Simulation summary

## VI2Br (space group C2/m)
r2SCAN+rVV10 results
step in the vacuum level across a free layer: 0.00 eV

## matlockite-type CaHBr
r2SCAN+rVV10 results
step in the vacuum level across a free layer: 0.00 eV

## NbS2IBr (space group P-1)
r2SCAN+rVV10 results
step in the vacuum level across a free layer: 0.00 eV
depth of a free layer's lowest empty level below the vacuum's: 4.02 eV

## Ca2SCl2 (space group P-3m1)
r2SCAN+rVV10 results
step in the vacuum level across a free layer: 0.00 eV

## 3R-ZrCl2 (space group R3m)
r2SCAN+rVV10 results
step in the vacuum level across a free layer: 0.00 eV

## matlockite-type PbIF
optB86b-vdW results
step in the vacuum level across a free layer: 0.00 eV

## CuC6N2H8Cl (space group C2/c)
r2SCAN+rVV10 results
step in the vacuum level across a free layer: 0.00 eV

## α-GeS
r2SCAN+D4 results
step in the vacuum level across a free layer: 0.00 eV

## SrSbSe2F (space group P4/nmm)
rev-vdW-DF2 results
step in the vacuum level across a free layer: 0.00 eV